First-principles data

compound; theory; shortest distance between gallium and a neighbouring atom [Å]
β-Ga2O3; r²SCAN; 1.840